| crystal | space group | case | theory | remark | result |
|---|---|---|---|---|---|
| MgSrBaAsP | Cmc2₁ | hole-type charge carriers | HSE06 + spin-orbit coupling | - | S at carrier concentration 1e+18 cm⁻³ and T = 900 K 663 μV K⁻¹; S at carrier concentration 1e+19 cm⁻³ and T = 900 K 466 μV K⁻¹; S at carrier concentration 1e+20 cm⁻³ and T = 900 K 274 μV K⁻¹; S at carrier concentration 1e+21 cm⁻³ and T = 900 K 110 μV K⁻¹ |
| AuCuF₅ | P1̄ | - | r2SCAN and HSE06 | - | highest LO frequency of the IR-active modes 667 cm^-1 |
| SrSiP₂ | I4̄2d | - | DFT (r2SCAN) | signs depend on the cell's orientation | Pockels coefficient r63 -3.03 pm/V; Pockels coefficient r41 -1.91 pm/V |
| Ca2Ni6P5 | I4/mmm | - | DFT (r2SCAN) | - | electron-phonon interaction constant λel-ph 0.35; partial λ of the lowest three phonon branches relative to λ_tot 21 %; critical temperature for superconductivity 0.10 K; anisotropic superconducting transition temperature 0.19 K; Tc^McMillan 0.12 K; critical temperature Tc estimated with the Allen–Dynes equation 0.12 K |
| Sr2DyRuO6 | P21/c | - | DFT (r2SCAN) | - | volume per atom 13.7 Å^3/atom |
| Ba2TiO4 | P21/c | holes | r2SCAN + spin-orbit coupling | - | S at carrier concentration 1e+18 cm⁻³ and T = 300 K 638 μV K⁻¹; S at carrier concentration 1e+19 cm⁻³ and T = 300 K 441 μV K⁻¹; S at carrier concentration 1e+20 cm⁻³ and T = 300 K 247 μV K⁻¹; S at carrier concentration 1e+21 cm⁻³ and T = 300 K 86 μV K⁻¹ |
| AlZnON | Pca2₁ | - | DFT (r2SCAN) | - | powder d_eff 1.99 pm/V; max. d_SHG (all polarizations parallel) 4.53 pm/V; Miller coefficient 0.066 pm/V |
| Ba₂MnP₂O₈ | P2₁/c | - | r2SCAN+U | - | average on-site force constant of Ba 94 N/m; average on-site force constant of Mn 142 N/m; average on-site force constant of P 996 N/m; average on-site force constant of O 310 N/m |
| In₂ZnSe₃S | P1 | - | r2SCAN+rVV10 | - | specific heat at constant volume at 298 K 0.292 J/(g K) |
| PbO₂ | C2/m | at T = 300 K | DFT (r2SCAN) | - | median heat-carrier speed in the most thermally conductive direction 2.0 km s⁻¹; median τ of heat-carrying phonons along the κ_max direction 15 ps |
| Ba2BiScO6 | Fm-3m | - | DFT (r2SCAN) | - | calculated lowest direct bandgap including spin-orbit interaction 2.46 eV |
| K₃SiF₇ | P4/mbm | hole-type charge carriers | HSE06 + spin-orbit coupling | The holes are so heavy that they may hop rather than move in bands, which the calculation assumes | S at carrier concentration 1e+18 cm⁻³ and T = 300 K 854 μV K⁻¹; S at carrier concentration 1e+19 cm⁻³ and T = 300 K 656 μV K⁻¹; S at carrier concentration 1e+20 cm⁻³ and T = 300 K 458 μV K⁻¹; S at carrier concentration 1e+21 cm⁻³ and T = 300 K 258 μV K⁻¹ |